Computed values

- Ir(111) surface with a 1/4 ML (2×2) oxygen overlayer in fcc hollow sites, C atom (bonded to 3 H and C; one of 3 alike) of intact adsorbed tBuOH, coverage 0.98 per nm²: r2SCAN+rVV10 bonded C–H distance 1.09 Å, length of the C–C bond 1.52 Å, height relative to the topmost heavy atom of the surface before adsorption 2.6 Å
- pristine p(2×2)-reconstructed Ge(100) with buckled dimers, C atom (bonded to H and 2 C, and to Ge of the surface) of intact adsorbed pyrrole, coverage 0.78 per nm²: r2SCAN+rVV10 bonded C–H distance 1.08 Å, shortest C-C bond distance 1.41 Å, largest bond length d(C–C) 1.44 Å, interatomic distance of the C-Ge bond (adsorbate to substrate) 2.33 Å, height relative to the topmost heavy atom of the surface before adsorption 1.6 Å
- OH-terminated α-cristobalite SiO2(101) bearing 4.9 single Si–OH groups per square nanometer, C atom (in a molecule with no bond to the surface; bonded to 3 H and C; one of 3 alike) of intact adsorbed AsEt3, coverage 0.61 per nm²: r2SCAN+rVV10 bonded C–H distance 1.09 Å, length of the C–C bond 1.52 Å, height relative to the topmost heavy atom of the surface before adsorption 1.7 Å
- clean diamond C(100)(2×1), symmetric-dimer reconstruction, surface C atom (bonded to H and 3 C; 0.1 Å above the adsorbate-free surface's top heavy atom) beside reacted Hf(NMe2)4 (split into C8H23HfN4 (on C) and H (on C)), coverage 0.99 per nm²: r2SCAN+rVV10 (remark: other products may be lower) bonded C–H distance 1.09 Å, shortest C-C bond distance 1.53 Å, largest bond length d(C–C) 1.61 Å
- amorphous Si2N2O with 1.7 NH2, 3.4 OH and 3.4 NH per nm², C atom (bonded to 3 H and C; one of 2 alike) of intact adsorbed acetone, coverage 0.85 per nm²: r2SCAN+rVV10 (remark: one small patch, and a learned potential made the glass; the surface is metastable, as it has a lower form) bonded C–H distance 1.09 Å, length of the C–C bond 1.51 Å, height relative to the topmost heavy atom of the surface before adsorption 0.7 Å
- F/Si(100)-(2×1) (1 ML, one F per dimer atom), C atom (bonded to 3 H and Al; one of 2 alike) of intact adsorbed AlMe2(OiPr), coverage 0.85 per nm²: r2SCAN+rVV10 (remark: at best metastable, as a reacted form is lower) bonded C–H distance 1.09 Å, bonded C–Al distance 1.94 Å, height relative to the topmost heavy atom of the surface before adsorption 2.3 Å
- bare, unpassivated (101) surface of the anatase polymorph of TiO2, C atom (bonded to 2 H, C and S) of intact adsorbed BuSH, coverage 0.86 per nm²: r2SCAN+rVV10 bonded C–H distance 1.09 Å, length of the C–C bond 1.52 Å, bonded C–S distance 1.83 Å, height relative to the topmost heavy atom of the surface before adsorption 2.5 Å
- bare monoclinic ZrO2(-111), C atom (bonded to 3 H and Al) of intact adsorbed AlMe2Cl, coverage 0.75 per nm²: r2SCAN+rVV10 bonded C–H distance 1.09 Å, bonded C–Al distance 1.94 Å, height relative to the topmost heavy atom of the surface before adsorption 3.0 Å
- non-crystalline Al2O3 carrying 7.2 OH per nm² of surface, C atom (bonded to 3 H and O; C-O 1.47 Å; one of 2 alike) of intact adsorbed SiPh(OMe)3, coverage 0.45 per nm²: r2SCAN+rVV10 (remark: one small patch, and a learned potential made the glass; the surface is metastable, as it has a lower form) bonded C–H distance 1.09 Å, height relative to the topmost heavy atom of the surface before adsorption 0.7 Å
- pristine (001) facet of C54-type TiSi2, C atom (bonded to H, 2 C and Zr; one of 5 alike) of intact adsorbed ZrCp(NMe2)3, coverage 0.64 per nm²: r2SCAN+rVV10 (remark: the thin slab distorts; the surface is metastable, as it has a lower form; at best metastable, as a reacted form is lower) bonded C–H distance 1.08 Å, shortest C-C bond distance 1.40 Å, largest bond length d(C–C) 1.42 Å, bonded C–Zr distance 2.64 Å, height relative to the topmost heavy atom of the surface before adsorption 5.1 Å
- adsorbate-free cubic-phase TaN(100) with structural distortion, C atom (bonded to 3 H and C; one of 6 alike) of intact adsorbed SiH2(NHtBu)2, coverage 0.65 per nm²: r2SCAN+rVV10 (remark: the thin slab distorts; the surface is metastable, as it has a lower form) bonded C–H distance 1.09 Å, length of the C–C bond 1.52 Å, height relative to the topmost heavy atom of the surface before adsorption 3.2 Å
- CuAu-I ordered InGaAs2 [P-4m2], C on As's site next to interstitial H, In and Ga in alternate (001) planes (the real alloy is mostly random), charge 0, Cs symmetry: HSE06 at r2SCAN's lattice (remark: the structure may be metastable in r2SCAN) d(C–H) at the defect (64-atom host supercell, 1 k-point) 1.105 Å